Computed values

compound, symmetry, case, theory, remark, extrinsic diffusion activation energy (fixed vacancy concentration) [eV]
hexagonal MoP (molybdenum phosphide), P-6m2, "platinum diffusion via vacancies, P-site substitutional–vacancy pair, vacancy also on the P site", PBEsol on r2SCAN geometries, the same calculation in r2SCAN missed its lab check, 1.57
orthorhombic Ni2Si (dinickel silicide), Pnma, "sodium diffusion via vacancies, at a Ni lattice site with a paired Ni vacancy, cell axes ordered b < a < c", optB86b-vdW on r2SCAN geometries, the same calculation in r2SCAN missed its lab check, 1.14
trigonal Al3 Ni2, P-3m1, "platinum diffusion via vacancies, Ni-site substitutional–vacancy pair, vacancy also on the Ni site", RPBE on r2SCAN geometries, the same calculation in r2SCAN missed its lab check, 2.38
cubic RuSi (ruthenium monosilicide), Pm-3m, "lithium diffusion via vacancies, Si-site substitutional–vacancy pair, vacancy also on the Si site", RPBE on r2SCAN geometries, the same calculation in r2SCAN missed its lab check; may not be converged with the cell's size, 2.41
IrAl, Pm-3m, "Mo migration by the vacancy mechanism, on Ir's site, paired with a vacancy of Ir", r2SCAN meta-GGA, this method missed its lab check; the ideal crystal is unstable in this method; may not be converged with the cell's size; a structure wasn't relaxed in its final electronic state; an upper bound, 5.43
orthorhombic NiSi (nickel monosilicide), Pnma, "potassium diffusion via vacancies, at a Si lattice site with a paired Si vacancy, cell axes ordered b < a < c", RPBE on r2SCAN geometries, the same calculation in r2SCAN missed its lab check; an upper bound, 0.17